First-principles data

- metal-ferroelectric-metal stack of (001)-oriented P4mm PbTiO$_{3}$ and Au(001) electrodes at zero bias, 17 cation planes thick, ending in PbO, fcc Au strained to fit the film, abrupt single-domain model, at the interface that the polarization points toward: r²SCAN+rVV10 (remark: not checked against measurements; the electrode is strained by up to 5.7%) areal density of Pb(film)–Au(electrode) contacts 6.6 per nm², minimum Pb(film)–Au(electrode) interatomic distance d$_{min}$ 2.81 Å, mean contact distance between the film's lead and the electrode's gold atoms 2.81 Å